Computed values

r²SCAN gives the (110) surface of ZrTiC [C2/m] (12.2 Å film) an electronic density of states near the Fermi level (within about 0.2 eV) of 0.765 states/eV per atom.
HSE predicts that a (100) film of Nb2In5 (about 10 Å thick, with Ga for the outermost In) has an electronic density of states near the Fermi level (within about 0.2 eV) of 0.518 states/eV per atom.
GGA-PBEsol gives the (100) surface of BaPdP [I41md] (8.7 Å film) an electronic density of states near the Fermi level (within about 0.2 eV) of 0.705 states/eV per atom.
GGA-PBEsol predicts that LaRu$_2$Ge$_2$(100) [#139] (t$_{film}$ = 8.5 Å) has an electronic density of states near the Fermi level (within about 0.2 eV) of 0.891 states/eV per atom.
HSE predicts that V$_2$CSn MAX phase has an electronic density of states near the Fermi level (within about 0.2 eV) of 0.437 states/eV per atom.
r2SCAN+D3(BJ)-ATM gives HfV$_2$P(100) [#63] (t$_{film}$ = 8.3 Å) an electronic density of states near the Fermi level (within about 0.2 eV) of 0.736 states/eV per atom.
r2SCAN+SOC gives Ta$_2$MoGa(110) [#123] (t$_{film}$ = 9.4 Å) an electronic density of states near the Fermi level (within about 0.2 eV) of 0.695 states/eV per atom.
GGA-PBEsol predicts that a (110) surface slab of ScAuAgGa (≈9 Å thick, Ag → Cu substitution at the outermost Ag sites) has an electronic density of states near the Fermi level (within about 0.2 eV) of 0.464 states/eV per atom.
GGA-PBEsol predicts that the (110) surface of Zr2NbAu [P4/mmm] (9.7 Å film) has an electronic density of states near the Fermi level (within about 0.2 eV) of 1.202 states/eV per atom.
GGA-PBEsol predicts that ScZrTiAl(100) [#129] (t$_{film}$ = 4.2 Å) has an electronic density of states near the Fermi level (within about 0.2 eV) of 1.494 states/eV per atom.
vdW-DF-cx predicts that Y$_2$HfRh$_2$(100) [#127] (t$_{film}$ = 6.9 Å) has an electronic density of states near the Fermi level (within about 0.2 eV) of 1.083 states/eV per atom.
LDA predicts that Au [Im-3m] has an electronic density of states near the Fermi level (within about 0.2 eV) of 0.286 states/eV per atom and a Fermi-surface average of v$_F$ of 13.81 10⁵ m/s.
r²SCAN gives Y$_2$SnN(11-20) [#166] (t$_{film}$ = 5.2 Å) an electronic density of states near the Fermi level (within about 0.2 eV) of 0.816 states/eV per atom.
r2SCAN+SOC gives the (10-10) surface of HfNbCSn [P63mc] (8.4 Å film) an electronic density of states near the Fermi level (within about 0.2 eV) of 0.653 states/eV per atom.
HISS predicts that Mn$_3$Ga$_4$(10-11) [#166] (t$_{film}$ = 7.1 Å) has an electronic density of states near the Fermi level (within about 0.2 eV) of 0.238 states/eV per atom, a spin polarisation near the Fermi level of -6.40 % and a max. atomic spin moment m$_s$ of 4.283 μ_B.
LDA predicts that Rh$_4$CoAl$_5$ [#123] has an electronic density of states near the Fermi level (within about 0.2 eV) of 0.282 states/eV per atom and a max. atomic spin moment m$_s$ of 0.000 μ_B.
r2SCAN+SOC gives the (110) surface of Mg3RhAg2 [P4/mmm] (11.2 Å film) an electronic density of states near the Fermi level (within about 0.2 eV) of 0.357 states/eV per atom.
GGA-PBEsol gives YNi$_2$Cu$_4$(101) [#139] (t$_{film}$ = 7.6 Å) an electronic density of states near the Fermi level (within about 0.2 eV) of 0.656 states/eV per atom.
r2SCAN+rVV10 gives the (111) surface of Mn2Rh6B [Fm-3m] (4.5 Å film) an electronic density of states near the Fermi level (within about 0.2 eV) of 1.222 states/eV per atom, a spin polarisation near the Fermi level of 5.50 % and a max. atomic spin moment m$_s$ of 4.271 μ_B.
HSE gives Hf$_3$Se$_4$(110) [#12] (t$_{film}$ = 13.7 Å) an electronic density of states near the Fermi level (within about 0.2 eV) of 0.325 states/eV per atom.
r2SCAN+rVV10 predicts that BaSrCuGe(11-20) [#160] (t$_{film}$ = 4.3 Å) has an electronic density of states near the Fermi level (within about 0.2 eV) of 0.601 states/eV per atom.
rev-vdW-DF2 predicts that the (100) surface of Sc5AsSe4 [Immm] (5.7 Å film) has an electronic density of states near the Fermi level (within about 0.2 eV) of 0.546 states/eV per atom.
HSE gives Ru$_2$CoAl$_2$(001) [#139] (t$_{film}$ = 14.0 Å) an electronic density of states near the Fermi level (within about 0.2 eV) of 0.124 states/eV per atom, a spin polarisation near the Fermi level of 90.46 % and a max. atomic spin moment m$_s$ of 2.443 μ_B.
GGA-PBEsol predicts that Co$_6$Pd(100) [#139] (t$_{film}$ = 5.1 Å) (remark: doubtful: the cells may differ in a second way, such as a distortion that only some of them made, so their differences needn't come from the stated change) has an electronic density of states near the Fermi level (within about 0.2 eV) of 1.153 states/eV per atom and a spin polarisation near the Fermi level of -71.39 %.